Computed values

RPBE//rev-vdW-DF2 predicts that the elementary step MoO(OH)* + * → MoO* + OH* on Si-terminated Mo₅Si₃(110) (remark: this method puts whole depositions too far uphill) has a reaction energy with each species adsorbed separately of 0.05 eV.

r2SCAN+rVV10 predicts that Sc-doped zinc-blende AlN (16.7% of cations replaced) (stress-free, one quasi-random Al40Sc8N48 cell) has a volume per cation site of 22.00 Å³.